DFT results

N19Ta20 (10-14) (R-3m); r2SCAN meta-GGA; electron work function 5.1 eV
CdCu2SSe3Sn (Cm); HSE06 hybrid DFT; calculated smallest direct band-gap energy Eg,dir 0.74 eV; calculated Eg^SOC 0.68 eV
Na2Si4O9 (sodium tetrasilicate) (P-421m); r2SCAN+rVV10; formation enthalpy -2.8 eV per atom
AlFeGaSe4 (I-4), gap: HSE06, wavelength: 589, thickness: 500; r2SCAN meta-GGA; calculated EP at the smallest direct gap 0.01 eV
ordered Mg0.25Zn0.75O (010) (Pmc21); r2SCAN meta-GGA; r2SCAN energy change on adsorption of CH4 without dissociation -0.17 eV
Sr2ZnWO6 (P21/c); HSE06 hybrid DFT; calculated band gap 4.6 eV
Zr3Pd3Sb4 (I-43d); a learned potential, on a structure that the potential relaxed and DFT didn't; volume after relaxation with a machine-learning interatomic potential instead of DFT 20.31 A^3/atom; energy of formation ΔEf from a machine-learned interatomic potential at the geometry optimized with that potential rather than DFT -0.814 eV per atom; MLIP energy above competing phases (MLIP-relaxed structure, no DFT relaxation) 2 meV/atom
FIn2NO (Ibca); r2SCAN+rVV10; modulus of rigidity (G) 51 GPa; modulus of elasticity in tension 137 GPa
CrIn3KMo11S12 (P1); r2SCAN+rVV10; net spin moment 0.0 μB per atom
MoAs2Te2 (P3); HSE06 hybrid DFT; calculated band gap 1.2 eV
S4TaTi (Cc); rev-vdW-DF2; formation enthalpy -1.2 eV per atom
Be16Mg7N15 (C2/m); r2SCAN meta-GGA; formation enthalpy -1.1 eV per atom
cubic dizirconium carbide (111); r2SCAN meta-GGA; surface formation energy 2.2 J m-2
SrMg5N4 (P-3m1); HSE06 hybrid DFT; net spin moment 0.0 μB per atom
Li2O6PbTe (R-3); HSE06 hybrid DFT; calculated band gap 2.5 eV
CsCuTiTe3 (Cmcm); r2SCAN+rVV10, with faces that a learned potential relaxed and DFT didn't; E_form of a 5 nm particle from MLFF-relaxed slabs not re-relaxed in DFT -0.727 eV per atom
chalcopyrite In0.5Ga0.5As; r2SCAN meta-GGA; net spin moment 0.0 μB per atom
NbO2 (P21/c); HSE06 with spin-orbit coupling; calculated band gap 1.2 eV; vs lab value: NbO2 (I41/a): band gap 0.88 eV
Ge2Ru2Th (001) (I4/mmm); r2SCAN meta-GGA; electron work function 2.8 eV
IrPRh (Pnma); r2SCAN meta-GGA; ρ 13.30 g/cm^3; energy relative to competing phases 172 meV/atom; cohesive energy of the solid 5.81 eV per atom; DOS at EF 0.71 per eV per atom
CsKAgNbS4 (C2/c), (010) surface, against: InP; band alignment (HSE06, as a correction to r2SCAN+rVV10); electron injection barrier from InP at the most stable face (HSE06) 2.30 eV; hole barrier height Φh from InP (HSE06, most stable facet) -0.58 eV; HSE06 min(CBO, VBO) vs. InP -0.58 eV
LaNi5 (lanthanum pentanickel) (P6/mmm); DFT-LDA; ρ 9.06 g/cm^3; energy relative to competing phases -25 meV/atom; DOS at EF 1.28 per eV per atom; vs lab value: density 8.3 g/cm³ (CaCu5 type, X-ray density from lattice constants)
Be4O5Sr (Cmm2); r2SCAN meta-GGA; compression modulus 116 GPa
HfMg2Te4 (Cmmm); r2SCAN+rVV10; volume 29 A^3/atom
ScZrN2 (I41/amd), interstitial H; r2SCAN meta-GGA; binding energy of a single interstitial H atom -1.53 eV; excess volume of the cell with one added H atom over the pristine cell 3.1 Å³; difference in total cell magnetic moment (with minus without one interstitial H atom) 0.00 μB
LiLa2CuO2Se2 (P-4m2); r2SCAN meta-GGA; formation enthalpy -2.5 eV per atom
Ge34Sb5 (001) (P-1); r2SCAN+rVV10; surface formation energy 0.5 J m-2
Ca2Ga2LaO8Y (11-1) (P21/m); r2SCAN meta-GGA (remark: may be polar); surface formation energy 1.4 J m-2
CaO4ScY (Pnma); r2SCAN meta-GGA; ρ 4.50 g/cm^3; energy relative to competing phases 28 meV/atom; cohesive energy of the solid 6.74 eV per atom
rhombohedral sodium niobate (R3c), H_i; derived from HSE06, and from the study of a defect (r2SCAN, against HSE06's band edges); H⁺ formation energy at the hydrogen donor level 1.83 eV
CuGeZr (210) (Pnma); RPBE; E_ads(Cl) from RPBE -1.62 eV; adsorption energy of OH calculated with the RPBE functional -1.20 eV; relative adsorption energy Ead(Cl) − Ead(OH) at the RPBE level -0.41 eV
AsNb7O32V8 (P1); HSE06 hybrid DFT; ρ 5.41 g/cm^3; energy relative to competing phases 73 meV/atom